First-principles data

InGaMgO4 (R3m), +1.5% biaxial strain in the (0001) plane by PET-OMat-S (machine-learned potential) => energy relative to the unstrained cell 4.171 meV/atom, mean in-plane stress, positive in tension 3.594 GPa
wurtz-stannite copper zinc silicon sulfide, -2.4% biaxial strain parallel to (001) by PBEsol => energy relative to the unstrained cell 11.39 meV/atom, mean in-plane stress, positive in tension -4.253 GPa